Simulation summary

According to r2SCAN, a complex of the carbon self-interstitial and a vanadium-for-silicon substitution in 4H-carborundum (4H polytype, charge 0, Cs symmetry, local vibrational mode: the highest of 3, mainly a stretch of C-C) has a KE(defect C)/KE(mode) of 0.58, a squared amplitude of the mode's normalized mass-weighted eigenvector on one C atom 1.35 Å from the defect's C of 0.40 and a vibration angle of the defect's C atom with respect to the c-axis of 82 °.